Simulation summary

r²SCAN predicts that InGa3P3Sb (P3m1) has a formation energy from the elements of -0.33 eV/atom.

PET-OMat-S (machine-learned potential) gives ScTi₄Mg₅ (P4/mmm) a formation energy from the elements of 0.17 eV/atom.

PET-OMAD-S (machine-learned potential) gives Pb4Sn2S3Se3 (Cm) a formation energy from the elements of -0.51 eV/atom.

PET-OMat-S (machine-learned potential) gives MnFe₂SiGe (P2/m) a formation energy from the elements of -0.19 eV/atom.

PET-OMat-S (machine-learned potential) gives Pt₅Al (Cmmm) a formation energy from the elements of -0.47 eV/atom.

r²SCAN predicts that BaSr₂Ag₄ (Immm) has a formation energy from the elements of -0.29 eV/atom.

PET-OMat-S (machine-learned potential) predicts that Hf₅ZrRh₄ (P4/mmm) has a formation energy from the elements of -0.69 eV/atom.

rVV10 predicts that Pt2NiPdO8 (P-1) has a formation energy from the elements of -0.63 eV/atom.